Simulation summary

| compound | system | theory | remark | result |
|---|---|---|---|---|
| substitutional W on the Al site at the Al$_3$Sc(111)/Ru(0001) coincidence interface | substituting on the most compressed Al site, one solute atom per 0.87 nm², matched at 3:13 surface cells, rotated by 16.1°, Ru strained by 2.7% and 2.7% | r2SCAN | not checked against measurements; an idealized interface, with no sites tried inside the Ru | segregation energy from a substitutional site in bulk Al3Sc (negative if bound) 0.18 eV |
| Mn substituting for Sc at the coincidence interface of Al3Sc(111) with Ta-terminated WC-type TaN(0001) | substituting for Sc 1.4 Å from the interface plane, one solute atom per 0.87 nm², matched at 1:4 surface cells, rotated by 0°, TaN strained by -1.6% and -1.6% | r2SCAN | not checked against measurements; an idealized interface, with no sites tried inside the TaN | segregation energy from a substitutional site in bulk Al3Sc (negative if bound) -0.62 eV |
| Ru_Sc at the Al$_3$Sc(111)/α-quartz SiO$_2$(0001) coincidence interface with O-terminated SiO$_2$ | one solute atom per 0.87 nm², matched at 3:4 surface cells, rotated by 30°, SiO2 strained by 1.7% and 1.7% | r2SCAN | not checked against measurements; an idealized interface, with no sites tried inside the SiO2; the partner has distorted; a lower structure may exist; the solute relaxes over 1 Å off that site | segregation energy from a substitutional site in bulk Al3Sc (negative if bound) (most stable site) -1.03 eV |
| Ni substituting for Al at the Σ5 (310)[001] symmetric tilt grain boundary in L12 Al3Sc | substituting on the most open Al site, one solute atom per 1.06 nm² | r2SCAN | not checked against measurements | segregation energy from a substitutional site in bulk Al3Sc (negative if bound) -0.18 eV |
| substitutional Mn on the Al site at the Al$_3$Sc(111)/Ti(0001) coincidence interface | substituting for Al 3.6 Å from the interface plane, one solute atom per 0.87 nm², matched at 1:4 surface cells, rotated by 0°, Ti strained by -1.6% and -1.6% | r2SCAN | not checked against measurements; an idealized interface, with no sites tried inside the Ti | segregation energy from a substitutional site in bulk Al3Sc (negative if bound) 0.08 eV |
| titanium on Al sites in the Al$_3$Sc(111) / N-terminated TiN(111) coincidence interface | substituting on the most compressed Al site, one solute atom per 0.87 nm², matched at 1:4 surface cells, rotated by 0°, TiN strained by -3.4% and -3.4% | r2SCAN | not checked against measurements; an idealized interface, with no sites tried inside the TiN | segregation energy from a substitutional site in bulk Al3Sc (negative if bound) -1.58 eV |